Computed values

When wurtzite GaN containing 16.7 at.% indium relative to total cations ((0001) film, ε<sub>xx</sub> = ε<sub>yy</sub> = -3%, single SQS cell (Ga<sub>40</sub>In<sub>8</sub>N<sub>48</sub>)) is calculated with r2SCAN+rVV10, the effective coordination number of Ga is 4.0, the mean bond length of Ga is 1.924 Å, the effective coordination number of In is 4.0, the mean bond length of In is 2.092 Å, the effective coordination number of N is 3.9 and the mean bond length of N is 1.942 Å.

When ZrO<sub>2</sub> (polar orthorhombic, Pca2_1) co-doped with Ga on 3.12% and Sc on 3.12% of cation sites, with charge-compensating vacancies on 1.56% of the O sublattice (no applied stress, one SQS realization with cell contents Zr<sub>30</sub>GaScO<sub>63</sub>) is calculated with r2SCAN+rVV10, the effective coordination number of Ga is 4.3, the mean bond length of Ga is 1.930 Å, the effective coordination number of Zr is 6.6, the mean bond length of Zr is 2.142 Å, the effective coordination number of Sc is 6.5 and the mean bond length of Sc is 2.143 Å.

When wurtzite GaN containing 25 at.% scandium relative to total cations ((0001) film, ε<sub>xx</sub> = ε<sub>yy</sub> = +1%, single SQS cell (Ga<sub>36</sub>Sc<sub>12</sub>N<sub>48</sub>)) is calculated with r2SCAN+rVV10, the effective coordination number of Ga is 4.0, the mean bond length of Ga is 1.963 Å, the effective coordination number of Sc is 4.0, the mean bond length of Sc is 2.085 Å, the effective coordination number of N is 3.9 and the mean bond length of N is 1.987 Å.

When (Mg, Zr)-codoped w-GaN with Mg on 12.5% and Zr on 12.5% of cation sites (no applied stress, one SQS realization with cell contents Ga<sub>36</sub>Mg<sub>6</sub>Zr<sub>6</sub>N<sub>48</sub>) is calculated with r2SCAN+rVV10, the effective coordination number of Ga is 3.9, the mean bond length of Ga is 1.953 Å, the effective coordination number of Zr is 3.9, the mean bond length of Zr is 2.060 Å, the effective coordination number of Mg is 4.0 and the mean bond length of Mg is 2.060 Å.

When layered hexagonal phase of GaN with a lanthanum cation fraction of 16.7%, constrained to stay flat (wz (0001) in-plane lattice, ε<sub>∥</sub> = +2%, 1 SQS, Ga<sub>40</sub>La<sub>8</sub>N<sub>48</sub>) is calculated with r2SCAN+rVV10, the effective coordination number of Ga is 3.4, the mean bond length of Ga is 1.922 Å, the effective coordination number of La is 4.2, the mean bond length of La is 2.356 Å, the effective coordination number of N is 2.9 and the mean bond length of N is 1.925 Å.

When (Sr, Sn)-codoped w-GaN with Sr on 25% and Sn on 25% of cation sites (no applied stress, one SQS realization with cell contents Ga<sub>24</sub>Sr<sub>12</sub>Sn<sub>12</sub>N<sub>48</sub>) is calculated with r2SCAN+rVV10, the effective coordination number of Ga is 3.8, the mean bond length of Ga is 1.971 Å, the effective coordination number of Sr is 4.1, the mean bond length of Sr is 2.449 Å, the effective coordination number of Sn is 3.8 and the mean bond length of Sn is 2.074 Å.

When wurtzite GaN containing 50 at.% erbium relative to total cations (no applied stress, one SQS realization with cell contents Ga<sub>24</sub>Er<sub>24</sub>N<sub>48</sub>) is calculated with r2SCAN+rVV10, the effective coordination number of Ga is 3.9, the mean bond length of Ga is 1.975 Å, the effective coordination number of Er is 4.1, the mean bond length of Er is 2.235 Å, the effective coordination number of N is 3.6 and the mean bond length of N is 2.067 Å.

We ran r2SCAN+rVV10 on Al-substituted Ga<sub>0.75</sub>Sc<sub>0.25</sub>N in the rocksalt structure (Al cation-site fraction 16.7%) (no applied stress, one SQS realization with cell contents Ga<sub>28</sub>Sc<sub>12</sub>Al<sub>8</sub>N<sub>48</sub>) and found that its effective coordination number of Ga is 5.9, its mean bond length of Ga is 2.118 Å, its effective coordination number of Sc is 6.0, its mean bond length of Sc is 2.183 Å, its effective coordination number of Al is 5.9 and its mean bond length of Al is 2.076 Å.

When layered hexagonal phase of Ga<sub>0.75</sub>Sc<sub>0.25</sub>N with an indium cation fraction of 16.7%, constrained to stay flat (no applied stress, one SQS realization with cell contents Ga<sub>28</sub>Sc<sub>12</sub>In<sub>8</sub>N<sub>48</sub>) is calculated with r2SCAN+rVV10, the effective coordination number of Ga is 3.8, the mean bond length of Ga is 1.990 Å, the effective coordination number of In is 4.5, the mean bond length of In is 2.175 Å, the effective coordination number of Sc is 4.6 and the mean bond length of Sc is 2.129 Å.

When layered hexagonal (held flat) GaN with Mg on 16.7% of the cation sites and Nb on 8.33% of the cation sites (stress-free, one quasi-random Ga36Mg8Nb4N48 cell) is calculated with r2SCAN+rVV10, the effective coordination number of Ga is 3.9, the mean bond length of Ga is 1.974 Å, the effective coordination number of Mg is 4.5, the mean bond length of Mg is 2.092 Å, the effective coordination number of Nb is 4.1 and the mean bond length of Nb is 1.992 Å.

We ran r2SCAN+rVV10 on B1-phase GaN with Mg occupying 33.3% and Ta occupying 16.7% of cation sites (no applied stress, one SQS realization with cell contents Ga<sub>24</sub>Mg<sub>16</sub>Ta<sub>8</sub>N<sub>48</sub>) and found that its effective coordination number of Ga is 5.6, its mean bond length of Ga is 2.111 Å, its effective coordination number of Ta is 5.6, its mean bond length of Ta is 2.080 Å, its effective coordination number of Mg is 5.9 and its mean bond length of Mg is 2.193 Å.

When sphalerite-type GaN with Nd occupying 16.7% of the cation sublattice (no applied stress, one SQS realization with cell contents Ga<sub>40</sub>Nd<sub>8</sub>N<sub>48</sub>) is calculated with r2SCAN+rVV10, the effective coordination number of Ga is 4.0, the mean bond length of Ga is 1.963 Å, the effective coordination number of Nd is 4.0, the mean bond length of Nd is 2.295 Å, the effective coordination number of N is 3.6 and the mean bond length of N is 1.980 Å.

When (Zn, Zr)-codoped w-GaN with Zn on 8.33% and Zr on 8.33% of cation sites ((0001) film, ε<sub>xx</sub> = ε<sub>yy</sub> = 0%, single SQS cell (Ga<sub>40</sub>Zn<sub>4</sub>Zr<sub>4</sub>N<sub>48</sub>)) is calculated with r2SCAN+rVV10, the effective coordination number of Ga is 4.0, the mean bond length of Ga is 1.948 Å, the effective coordination number of Zn is 4.0, the mean bond length of Zn is 2.034 Å, the effective coordination number of Zr is 4.0 and the mean bond length of Zr is 2.058 Å.

When rock salt GaN with In on 16.7% of the cation sites (stress-free, one quasi-random Ga40In8N48 cell) is calculated with r2SCAN+rVV10, the effective coordination number of Ga is 5.8, the mean bond length of Ga is 2.121 Å, the effective coordination number of In is 5.9, the mean bond length of In is 2.234 Å, the effective coordination number of N is 5.8 and the mean bond length of N is 2.136 Å.

When beryllium and tin co-doped zinc blende GaN, 16.7 at.% Be and 16.7 at.% Sn on the cation sublattice (no applied stress, one SQS realization with cell contents Ga<sub>32</sub>Be<sub>8</sub>Sn<sub>8</sub>N<sub>48</sub>) is calculated with r2SCAN+rVV10, the effective coordination number of Ga is 4.0, the mean bond length of Ga is 1.947 Å, the effective coordination number of Sn is 4.0, the mean bond length of Sn is 2.048 Å, the effective coordination number of Be is 3.9 and the mean bond length of Be is 1.815 Å.

We ran r2SCAN+rVV10 on layered hexagonal (held flat) Ga0.75Sc0.25N with B on 8.33% of the cation sites (stress-free, one quasi-random Ga32Sc12B4N48 cell) and found that its effective coordination number of Ga is 3.6, its mean bond length of Ga is 1.953 Å, its effective coordination number of B is 2.7, its mean bond length of B is 1.474 Å, its effective coordination number of Sc is 4.3 and its mean bond length of Sc is 2.106 Å.

When layered hexagonal GaN alloyed with Ca and Ta (16.7% and 8.33% of the cation sublattice, respectively), flat layers imposed (no applied stress, one SQS realization with cell contents Ga<sub>36</sub>Ca<sub>8</sub>Ta<sub>4</sub>N<sub>48</sub>) is calculated with r2SCAN+rVV10, the effective coordination number of Ga is 3.8, the mean bond length of Ga is 1.984 Å, the effective coordination number of Ca is 4.8, the mean bond length of Ca is 2.277 Å, the effective coordination number of Ta is 4.2 and the mean bond length of Ta is 2.000 Å.

When wurtzite GaN with Sc on 50% of the cation sites (stress-free, one quasi-random Ga24Sc24N48 cell) is calculated with r2SCAN+rVV10, the effective coordination number of Ga is 4.0, the mean bond length of Ga is 1.966 Å, the effective coordination number of Sc is 4.0, the mean bond length of Sc is 2.087 Å, the effective coordination number of N is 3.9 and the mean bond length of N is 2.018 Å.

We ran r2SCAN+rVV10 on an anatase cell of 8 TiO<sub>2</sub> units with 1 Ga and 1 P occupying Ti positions (most stable of the configurations tested, unstressed, P1 space group) (remark: not checked against measurements) and found that its effective coordination number of Ga is 3.8, its largest displacement of Ga from its ideal site is 0.38 Å, its mean bond length of P is 1.551 Å, its shortest bond of P is 1.517 Å, its effective coordination number of P is 4 and its largest displacement of P from its ideal site is 0.55 Å.

We ran r2SCAN+rVV10 on zinc and hafnium co-doped zinc blende GaN, 8.33 at.% Zn and 8.33 at.% Hf on the cation sublattice (no applied stress, one SQS realization with cell contents Ga<sub>40</sub>Zn<sub>4</sub>Hf<sub>4</sub>N<sub>48</sub>) and found that its effective coordination number of Ga is 4.0, its mean bond length of Ga is 1.949 Å, its effective coordination number of Hf is 4.0, its mean bond length of Hf is 2.035 Å, its effective coordination number of Zn is 4.0 and its mean bond length of Zn is 2.027 Å.

We ran r2SCAN+rVV10 on (Zn, Zr)-codoped w-GaN with Zn on 12.5% and Zr on 12.5% of cation sites (no applied stress, one SQS realization with cell contents Ga<sub>36</sub>Zn<sub>6</sub>Zr<sub>6</sub>N<sub>48</sub>) and found that its effective coordination number of Ga is 3.9, its mean bond length of Ga is 1.951 Å, its effective coordination number of Zr is 3.9, its mean bond length of Zr is 2.061 Å, its effective coordination number of Zn is 3.9 and its mean bond length of Zn is 2.031 Å.

When layered hexagonal GaN alloyed with Ca and Hf (16.7% and 16.7% of the cation sublattice, respectively), flat layers imposed (no applied stress, one SQS realization with cell contents Ga<sub>32</sub>Ca<sub>8</sub>Hf<sub>8</sub>N<sub>48</sub>) is calculated with r2SCAN+rVV10, the effective coordination number of Ga is 3.8, the mean bond length of Ga is 1.991 Å, the effective coordination number of Ca is 4.8, the mean bond length of Ca is 2.291 Å, the effective coordination number of Hf is 4.5 and the mean bond length of Hf is 2.102 Å.

We ran r2SCAN+rVV10 on layered hexagonal phase of GaN with a boron cation fraction of 8.33%, constrained to stay flat (wz (0001) in-plane lattice, ε<sub>∥</sub> = +1%, 1 SQS, Ga<sub>44</sub>B<sub>4</sub>N<sub>48</sub>) and found that its effective coordination number of Ga is 3.3, its mean bond length of Ga is 1.878 Å, its effective coordination number of B is 3.0, its mean bond length of B is 1.492 Å, its effective coordination number of N is 2.7 and its mean bond length of N is 1.782 Å.

We ran r2SCAN+rVV10 on layered hexagonal phase of GaN with a boron cation fraction of 2.08%, constrained to stay flat (no applied stress, one SQS realization with cell contents Ga<sub>47</sub>BN<sub>48</sub>) and found that its effective coordination number of Ga is 3.4, its mean bond length of Ga is 1.924 Å, its effective coordination number of B is 3.0, its mean bond length of B is 1.525 Å, its effective coordination number of N is 3.3 and its mean bond length of N is 1.898 Å.

We ran r2SCAN+rVV10 on layered hexagonal phase of GaN with a lanthanum cation fraction of 33.3%, constrained to stay flat (wz (0001) in-plane lattice, ε<sub>∥</sub> = +1%, 1 SQS, Ga<sub>32</sub>La<sub>16</sub>N<sub>48</sub>) and found that its effective coordination number of Ga is 3.3, its mean bond length of Ga is 1.920 Å, its effective coordination number of La is 4.0, its mean bond length of La is 2.393 Å, its effective coordination number of N is 2.5 and its mean bond length of N is 1.937 Å.

We ran r2SCAN+rVV10 on sphalerite-type GaN with Er occupying 4.17% of the cation sublattice (no applied stress, one SQS realization with cell contents Ga<sub>46</sub>Er<sub>2</sub>N<sub>48</sub>) and found that its effective coordination number of Ga is 4.0, its mean bond length of Ga is 1.948 Å, its effective coordination number of Er is 4.0, its mean bond length of Er is 2.171 Å, its effective coordination number of N is 3.9 and its mean bond length of N is 1.952 Å.

We ran r2SCAN+rVV10 on zinc blende Ga0.75Sc0.25N with In on 4.17% of the cation sites (stress-free, one quasi-random Ga34Sc12In2N48 cell) and found that its effective coordination number of Ga is 4.0, its mean bond length of Ga is 1.960 Å, its effective coordination number of Sc is 4.0, its mean bond length of Sc is 2.071 Å, its effective coordination number of In is 4.0 and its mean bond length of In is 2.127 Å.

We ran r2SCAN+rVV10 on sphalerite-type Al<sub>0.75</sub>Sc<sub>0.25</sub>N with Ga occupying 50% of the cation sublattice (no applied stress, one SQS realization with cell contents Ga<sub>24</sub>Sc<sub>12</sub>Al<sub>12</sub>N<sub>48</sub>) and found that its effective coordination number of Ga is 4.0, its mean bond length of Ga is 1.959 Å, its effective coordination number of Sc is 4.0, its mean bond length of Sc is 2.067 Å, its effective coordination number of Al is 4.0 and its mean bond length of Al is 1.906 Å.

We ran r2SCAN+rVV10 on layered hexagonal (held flat) Ga0.75Sc0.25N with Gd on 8.33% of the cation sites (stress-free, one quasi-random Ga32Sc12Gd4N48 cell) and found that its effective coordination number of Ga is 3.9, its mean bond length of Ga is 1.994 Å, its effective coordination number of Gd is 4.7, its mean bond length of Gd is 2.265 Å, its effective coordination number of Sc is 4.6 and its mean bond length of Sc is 2.127 Å.

We ran r2SCAN+rVV10 on (Mg, Ti)-codoped w-GaN with Mg on 16.7% and Ti on 16.7% of cation sites (no applied stress, one SQS realization with cell contents Ga<sub>32</sub>Mg<sub>8</sub>Ti<sub>8</sub>N<sub>48</sub>) and found that its effective coordination number of Ga is 3.9, its mean bond length of Ga is 1.947 Å, its effective coordination number of Mg is 3.9, its mean bond length of Mg is 2.053 Å, its effective coordination number of Ti is 3.9 and its mean bond length of Ti is 1.924 Å.

We ran r2SCAN+rVV10 on planar-constrained hexagonal h-GaN doped with Zr on 12.5% of cation sites and charge-balanced by 4.17% cation vacancies (no applied stress, one SQS realization with cell contents Ga<sub>40</sub>Zr<sub>6</sub>N<sub>48</sub>) and found that its effective coordination number of Ga is 3.6, its mean bond length of Ga is 1.949 Å, its effective coordination number of Zr is 4.4, its mean bond length of Zr is 2.089 Å, its effective coordination number of N is 3.5 and its mean bond length of N is 1.966 Å.

When wurtzite GaN with Sr on 12.5% of the cation sites and Ge on 12.5% of the cation sites (stress-free, one quasi-random Ga36Sr6Ge6N48 cell) is calculated with r2SCAN+rVV10, the effective coordination number of Ga is 3.9, the mean bond length of Ga is 1.953 Å, the effective coordination number of Ge is 3.9, the mean bond length of Ge is 1.892 Å, the effective coordination number of Sr is 4.1 and the mean bond length of Sr is 2.382 Å.